| crystal | system | method | remark | H binding energy (positive if bound) relative to interstitial H 4.3 Å into amorphous Si₃N₄, Fermi level at the CBM of Si [eV] |
|---|---|---|---|---|
| N vacancy with added H near the Si₃N₄/Si(001) interface | in the amorphous Si₃N₄, 2.1 Å away from interface 1 | hybrid DFT (HSE06) | one site in one model; includes a wider rearrangement of the stack; the defect moves or rebonds away from this site; not checked against measurements | 3.31 |